Computed values

crystal & space group & system & theory & static permittivity \\
\hline
K$_{3}$ClI$_{2}$ & P-3m1 & - & r2SCAN & 5.1 \\
ZnSiN$_{2}$ (zinc silicon nitride) & R-3m & -2% biaxial strain in the (0001) plane & PBE & 47.6 \\